| Compound | Symmetry | System | Functional | Result |
|---|---|---|---|---|
| cubic CaTl2Bi | Fm-3m | wavelength: 300, thickness: 10 | DFT-PBEsol | b* 0.00; CIE 1976 a,b chroma 2; solar absorptivity of a planar surface 33 %; visible light transmittance of a film 10 nm thick 15 %; width of the spectral range with hyperbolic behavior 0.00 eV; reflectivity difference ΔR between polarisations at λ = 300 nm 0 points |
| Y4CI5 | C2/m | wavelength: 633, thickness: 10 | r²SCAN+rVV10 | b* 10; CIE 1976 a,b chroma 11; solar absorptivity of a planar surface 73 %; visible light transmittance of a film 10 nm thick 66 %; width of the spectral range with hyperbolic behavior 0.48 eV; reflectivity difference ΔR between polarisations at λ = 633 nm 12 points |
| Li2Lu5H2Te6 | P-3m1 | wavelength: 633, thickness: 10 | DFT (r2SCAN) | b* -12; CIE 1976 a,b chroma 12; solar absorptivity of a planar surface 66 %; visible light transmittance of a film 10 nm thick 73 %; width of the spectral range with hyperbolic behavior 0.00 eV; reflectivity difference ΔR between polarisations at λ = 633 nm 3 points |
| tetragonal CaTl2Pb | I4/mmm | wavelength: 532, thickness: 10 | DFT-PBEsol | b* 3; CIE 1976 a,b chroma 3; solar absorptivity of a planar surface 24 %; visible light transmittance of a film 10 nm thick 21 %; width of the spectral range with hyperbolic behavior 0.00 eV; reflectivity difference ΔR between polarisations at λ = 532 nm 2 points |